| crystal | system | theory | remark | result |
|---|---|---|---|---|
| amorphous InGaZnO₄ | O atom (bonded to 4 In; 3.64 Å from the defect) at an O vacancy (charge +2; the missing O was bonded to 1 In, 1 Ga and 1 Zn; nearest metals In at 2.1 Å, Ga at 2.3 Å, Zn at 2.4 Å, In at 3.0 Å and In at 3.4 Å) | DFT (r2SCAN) | such values missed their lab check; a learned potential made the glass | oxygen-17 quadrupolar coupling C_Q -3.00 MHz; asymmetry parameter η of the electric field gradient tensor 0.77 |
| GaN (gallium nitride) | Hg_Ga, net magnetization 1 μB (q = 0), 0 μB (q = -1) | HISS | such values missed their lab check | E(q = 0, Req of q = -1) − E(q = 0, Req of q = 0) 0.51 eV; Huang–Rhys factor on the q = 0 potential energy surface, starting from the q = -1 structure 18; ħΩ (charge 0, 0/-1 configuration coordinate) 22 meV; E(q = -1, Req of q = 0) − E(q = -1, Req of q = -1) 0.62 eV; Huang–Rhys factor on the q = -1 potential energy surface, starting from the q = 0 structure 20; ħΩ (charge -1, 0/-1 configuration coordinate) 26 meV |
| Cl-covered Si(001)-2×1, with one P atom just under the site | reaction GeH4(g) + Cl* → H* + GeH3Cl(g) (exchange with a surface group; the two bonds swap partners) at a surface Si atom, 2.36 nm² cell | rev-vdW-DF2//r2SCAN+rVV10 | not checked against measurements; includes a rearrangement after desorption | desorption energy of the gaseous product -0.13 eV |
| hydroxylated α-quartz SiO₂(0001) (9.7 geminal OH/nm²) | Al atom (bonded to 3 C, and to O of the surface) of intact adsorbed AlMe3, 0.70 nm⁻² coverage | PBEsol ΔSCF on r2SCAN+rVV10 geometries | not checked against measurements | core-level shift (CLS) of Al 2p3/2 relative to aluminum coordinated to 3 C in the free AlMe3 molecule -1.51 eV |
| conversion of adsorbed CHCHCHCHCHO and adsorbed oxygen into adsorbed CHCHCCHCHO and adsorbed OH on Ru(0001) | - | RPBE//rev-vdW-DF2 | not checked against measurements | surface reaction energy ΔE, each adsorbate in its own cell 0.39 eV |
| SiCl2CH3 adsorbed on Ni-terminated δ-Ni2Si(100) (axes b < a < c) | - | rev-vdW-DF2 | this method missed its lab check | formation energy referenced to gas-phase CH₄, SiH₄, HCl and H₂ -3.12 eV |
| gaseous ScCl3(SMe2) | name: trichloro(dimethyl sulfide)scandium | ωB97X-D3(BJ) | - | distance from the scandium centre to a ligand chlorine atom 2.294 Å; Sc–S separation 2.580 Å; θ_min(Cl–Sc–Cl) 117 deg; largest Cl–Sc–Cl bond angle 122 deg; Cl–Sc–S angle 97 deg |
| Si substituting for Sc at the Σ5 (210)[001] symmetric tilt grain boundary in L12 Al₃Sc | 0.89 at/nm² of solute | r2SCAN + Landauer transport | this method missed its lab check on pure metals' clean boundaries; may not be converged | change in specific resistance relative to the clean grain boundary 0.31 fΩ m²; Sharvin-corrected specific resistance 1.84 fΩ m²; mean electron reflection probability 51.5 %; Landauer conductance per unit area 0.2795 ×10¹⁵ S/m² |